Simulation summary

1. Ga2PSb [R3m, rhombohedral], neutral gallium vacancy (next to 3 P and 1 Sb), 32-atom cell, from the pure elements: DFT-PBEsol (remark: doubtful) formation energy 1.92 eV
2. Ga2TeSe [P-6m2, hexagonal], neutral selenium vacancy, 32-atom cell, from the pure elements: DFT (LDA) (remark: doubtful: it includes the strain energy of another functional's geometry) formation energy 3.23 eV
3. zircon-type ZrSiO4, neutral oxygen vacancy, 36-atom cell, from the pure elements: DFT-PBE (remark: doubtful: it includes the strain energy of another functional's geometry) formation energy 5.29 eV
4. Li3As [P6/mmm], neutral Li vacancy (2-fold site), 32-atom cell, As-rich: DFT-PBE formation energy 1.23 eV
5. NiMoP2 [P6_3/mmc, hexagonal], neutral phosphorus-on-molybdenum antisite defect, 32-atom cell, from the pure elements: DFT-r2SCAN formation energy 4.03 eV
6. Na6HgSb [P-6m2, hexagonal], neutral oxygen interstitial, 24-atom cell, from the pure elements: SCAN (remark: doubtful: it includes the strain energy of another functional's geometry) formation energy -4.16 eV
7. GeSiO4 [P2_12_12, orthorhombic], neutral silicon vacancy, 24-atom cell, from the pure elements: MACE-MPA-0 (machine-learned potential) formation energy 12.78 eV
8. Zr3Si3N8 [R3, rhombohedral], neutral nitrogen vacancy (next to 1 Si), 28-atom cell, from the pure elements: SevenNet-l3i5 (machine-learned potential) formation energy 3.32 eV